DFT results

crystal  symmetry  system  theory  remark  result
CoNiPt2  Pmmm  +3% equibiaxial strain in (100)  r²SCAN  -  net magnetic moment μ 0.91 μB/atom
Ca4I5Sb  I4/mmm  -  PET-OMAD-S+D3(BJ) (machine-learned potential)  -  minimum optical phonon frequency ω_min at the Γ point (imaginary modes negative) 25.78 1/cm
Ca2HfO6V  P4/mmm  -  r²SCAN  doubtful  max. atomic spin moment ms 0.761 μB
Y3ScO6  Cmc21  -  r²SCAN  -  mass density 5.012 g/cm3; mean NN distance 2.135 Å; lattice constant a 8.912 Å; unit cell dimension b 10.94 Å; unit cell dimension c 5.540 Å; closest interatomic contact involving scandium 1.984 Å
AgGaSeTe  I2_12_12_1  -  SevenNet-l3i5+D3(BJ) (machine-learned potential)  -  formation energy -0.30 eV atom⁻¹
Mn3PtTe4  C2/m  in the ferromagnetic phase  WC  -  D(E) averaged from about 0.4 eV below to about 0.4 eV above EF 0.765 states/eV per atom; electron spin polarization in an energy window around EF -25.98 %; max. atomic spin moment ms 3.351 μB
O6PbTi2Zr  P4/mmm  -  MACE-MPA-0 (machine-learned potential)  -  minimum optical phonon frequency ω_min at the Γ point (imaginary modes negative) -227.3 1/cm
NbO8TaV2  Pm  +1.5% equibiaxial strain in (001)  PBE  -  volume 11.5 Å3/atom